DFT results

Hf2WTiO8 [C2, monoclinic], neutral V_O (next to 1 Hf, 1 Ti and 1 W), 36-atom simulation cell by r2SCAN → avg. 1NN radial relaxation around the defect (+ outward, − inward) -0.049 Å, largest displacement of a host atom 0.264 Å
Nb3ReSe8 [Cm, monoclinic] by r2SCAN+D3(BJ) (remark: doubtful) → mean density of states in a window of roughly ±0.4 eV centred on EF 0.270 states/eV per atom, spin polarization ratio near the Fermi energy -26.09 %
K3PdH5 [P4/mbm], Ba substituting for K (10-fold site), 1 in 12 by PBEsol → energy of substitution -0.3 eV
Ta2NbW3 [Cmmm, orthorhombic] by r2SCAN → mean density of states in a window of roughly ±0.4 eV centred on EF 0.734 states/eV per atom
Hf2Ti2VN5 [R-3m, rhombohedral], neutral Vac_N (next to 3 Ti and 3 V), 40-atom simulation cell, with respect to the elemental phases by r2SCAN → ΔEf 2.1 eV
MgV4S8 [F-43m], (001) surface, 9.7 Å film by PBEsol → average nearest-neighbor distance ⟨dNN⟩ 2.324 Å, slab thickness between the outermost nuclei 7.913 Å, shortest interatomic distance 2.204 Å
InYAl2N4 [P3m1, trigonal], neutral In_i, biaxial ε∥ = +3%, (0001) plane in the ordered lattice's basis, cell size 32 atoms by PBEsol (remark: doubtful: the moment doesn't fit the electron count, so bands are partly filled on this k-mesh) → total spin moment per cell 0.534 μ_B, largest atomic spin magnetic moment 0.057 μ_B
BiIn3Se6 [P2_1/m, monoclinic] by r2SCAN → electron effective mass 0.34 mₑ
W2Nb2V3CrC6 [Pm, monoclinic] by HSEsol → mean density of states in a window of roughly ±0.4 eV centred on EF 0.389 states/eV per atom
LuCuAl(10-10) [P-62m, hexagonal], 6.0 Å thick film by PBEsol → WF 3.4 eV
C54-TiSi2, vanadium-for-Si substitution, 1 out of 24 by HSE06 → energy of substitution 1.3 eV
CaMnOS(100) [Cmc2_1, orthorhombic], 5.6 Å thick film by r2SCAN (remark: not the ground state) → net magnetization 1.2 μB/atom
Ga3TeSeS [Cm, monoclinic], atomically thin sheet, 1-layer by LDA → computed Eg 1.4 eV
Nb2GaC MAX phase [P6_3/mmc, hexagonal], Bi_Nb, 1 out of 16 by HSE06 → mean density of states in a window of roughly ±0.4 eV centred on EF 0.331 states/eV per atom
CsVS2O8 [P-3, trigonal] by r2SCAN → largest atomic spin magnetic moment 1.856 μ_B
CrSnO4(100) [I-4m2, tetragonal], 3.8 Å thick film by HSE06 → electron affinity χ 5.5 eV
Ge4SSe3, In substituting for Ge (site 1 of 3) in a sheet, 1 in 16 by r2SCAN (remark: doubtful) → WF 4.1 eV
Pb2CdSTe2 [P-3m1, trigonal] by r2SCAN → harmonic average of the effective mass of holes over crystal directions 0.588 mₑ
MgLa2Ni4Sb3 [P-4m2, tetragonal] by LDA → mean density of states in a window of roughly ±0.4 eV centred on EF 0.592 states/eV per atom
Ga3Al3N4As2 [P3m1, trigonal], Pb_Al (next to 3 N), 1 out of 9 by HSEsol → mean density of states in a window of roughly ±0.4 eV centred on EF 0.065 states/eV per atom
ThAu2In [Fm-3m], (110) surface, 7.5 Å film by HSE06 (remark: doubtful) → WF 3.7 eV
Cr4InAlC2 [P-6m2], neutral Cr vacancy (site 2 of 2), 32-atom cell, from the pure elements by MACE-MPA-0 (machine-learned potential) → ΔEf 1.8 eV
CaHfO3(11-20) [R-3, rhombohedral], 11.0 Å thick film by HSE06 → average nearest-neighbor distance ⟨dNN⟩ 2.070 Å, slab thickness between the outermost nuclei 10.09 Å, shortest interatomic distance 1.957 Å
CaIrFeGe2(100) [I-4m2, tetragonal], 4.1 Å thick film by r2SCAN → mean density of states in a window of roughly ±0.2 eV centred on EF 0.452 states/eV per atom, spin polarization ratio near the Fermi energy -11.14 %, largest atomic spin magnetic moment 2.792 μ_B